At the r2SCAN level, TlPrTe4 (space group P4/nbm) (remark: 4f moments left out) shows a magnetic moment of 0.00 μ_B/atom. According to r2SCAN, MoIr2 (space group Cmcm) has a magnetic moment of 0.00 μ_B/atom. At the PBEsol level, Cu2SrO4 (space group I4_1/a) shows a magnetic moment of 0.00 μ_B/atom. According to HSE06+D3, Ag2HgSiSe4 (space group I-4) has a magnetic moment of 0.00 μ_B/atom. At the r2SCANh level, Al2Mg28CuLiO32 (space group Cmmm) shows a magnetic moment of 0.00 μ_B/atom. At the r2SCAN+U level, Cu16Cd7GaO32 (space group I-4) shows a magnetic moment of 0.00 μ_B/atom. At the r2SCAN+rVV10 level, CuIn24Si11S36 (space group P1) (remark: the magnetic order is undecided) shows a magnetic moment of 0.01 μ_B/atom. According to r2SCAN+rVV10, ThCeSi (space group I4/mmm) has a magnetic moment of 0.00 μ_B/atom. According to r2SCAN+rVV10, Y2BC2 (space group I4/mmm) has a magnetic moment of 0.00 μ_B/atom. At the r2SCAN level, Hf5Sn2 (space group R-3m) (remark: the magnetic order is undecided) shows a magnetic moment of 0.00 μ_B/atom. At the r2SCAN level, W4Hf9B (space group P6_3/mmc) shows a magnetic moment of 0.00 μ_B/atom. According to r2SCANh, Al3GaN4 (space group Pm) has a magnetic moment of 0.00 μ_B/atom. At the r2SCAN level, AgTi2Si2 (space group C2/m) shows a magnetic moment of 0.00 μ_B/atom. According to r2SCAN, Sc15ZrMo8O48 (space group P1) (remark: the magnetic order is undecided) has a magnetic moment of 0.01 μ_B/atom. At the HSEsol level, ZrBi8Y7Ca8Se32 (space group C2/m) shows a magnetic moment of 0.00 μ_B/atom. At the r2SCAN+U level, WLu2O6 (space group P2/c) shows a magnetic moment of 0.00 μ_B/atom.